First-principles data

| formula | symmetry | case | functional | result |
|---|---|---|---|---|
| ordered Sn0.125Ge0.875 | Amm2 | As replacing Ge (As(Ge)) (site 2 of 5), doped with 14.3% arsenic | r2SCAN | lattice constant a 4.170 angstrom; b lattice parameter 8.200 angstrom; length of lattice vector c 11.76 angstrom; average of the 4 shortest interatomic distances from the doping site 2.549 angstrom; lattice volume change on a per-atom basis 3.248 % |
| YSc2InN4 (yttrium scandium indium nitride) | I4/mmm | Hf replacing Sc (Hf(Sc)), 1 out of 8 | r2SCAN | lattice constant a 4.665 angstrom; length of lattice vector c 9.258 angstrom; average of the 6 shortest interatomic distances from the doping site 2.275 angstrom; lattice volume change on a per-atom basis -0.019 % |
| Ge3N4 | I-43d | - | PBEsol | lattice constant a 6.812 angstrom |
| ClIPb | Pnma | Se replacing Cl (Se(Cl)), 1 out of 8 | PBE | lattice constant a 8.800 angstrom; b lattice parameter 4.444 angstrom; length of lattice vector c 10.91 angstrom; average of the 3 shortest interatomic distances from the doping site 3.006 angstrom; lattice volume change on a per-atom basis -1.282 % |